First-principles data

| Compound | Space group | System | Functional | Remark | Result |
|---|---|---|---|---|---|
| SnAg$_{2}$H$_{6}$ | P-3m1, no. 164 | - | PBEsol | - | minimum optical phonon frequency ω$_{min}$ at the Γ point (imaginary modes negative) -308.6 1/cm |
| In$_{4}$Sb$_{3}$P | Cm, no. 8 | - | PBEsol | - | minimum optical phonon frequency ω$_{min}$ at the Γ point (imaginary modes negative) 26.38 1/cm |
| WB$_{2}$ | R-3m, no. 166 | - | HSE06 | - | minimum optical phonon frequency ω$_{min}$ at the Γ point (imaginary modes negative) 143.0 1/cm |
| HgZn3STe3 | P3m1 | +2.4% biaxial strain in the (10-10) plane | r2SCAN | - | minimum optical phonon frequency ω$_{min}$ at the Γ point (imaginary modes negative) 23.82 1/cm |
| Bi$_{3}$AlIn$_{2}$ | Cm, no. 8 | on the lattice of In2AlSb3 | PBEsol | - | minimum optical phonon frequency ω$_{min}$ at the Γ point (imaginary modes negative) 23.37 1/cm |
| Al$_{3}$Mn | Pm-3m, no. 221 | at 12 GPa | HISS | doubtful | minimum optical phonon frequency ω$_{min}$ at the Γ point (imaginary modes negative) 243.8 1/cm |
| W4Nb3 | R-3m | - | HSE06 | - | minimum optical phonon frequency ω$_{min}$ at the Γ point (imaginary modes negative) 138.2 1/cm |
| PdGe | P2$_{1}$3, no. 198 | at 10 GPa | r2SCAN | - | minimum optical phonon frequency ω$_{min}$ at the Γ point (imaginary modes negative) 67.26 1/cm |
| PdBaO$_{3}$ | P6$_{3}$mc, no. 186 | -2.4% uniaxial strain along [11-20] | PBEsol | - | minimum optical phonon frequency ω$_{min}$ at the Γ point (imaginary modes negative) 82.54 1/cm; orientationally averaged electronic relative permittivity ε$_{r}$,∞ 5.792; static refractive index n(0) averaged over directions 2.407 |
| Sr2ZnPBi | P21/m | - | PET-OMAD-S+D3(BJ) (machine-learned potential) | - | minimum optical phonon frequency ω$_{min}$ at the Γ point (imaginary modes negative) 36.66 1/cm; direction-averaged lattice contribution to the thermal conductivity at 300 K 1.766 W/(m K); orientation-averaged phonon thermal conductivity at 300 K for isotopically pure material 1.774 W/(m K) |
| CuCo$_{2}$Ta$_{3}$ | P-3m1, no. 164 | - | EAM (force field) | - | minimum optical phonon frequency ω$_{min}$ at the Γ point (imaginary modes negative) 53.42 1/cm |
| HgCd$_{4}$Te$_{5}$ | R3m, no. 160 | +3% shear strain between [11-20] and [0001] | PET-MAD-S 1.6 (machine-learned potential) | - | minimum optical phonon frequency ω$_{min}$ at the Γ point (imaginary modes negative) 17.29 1/cm |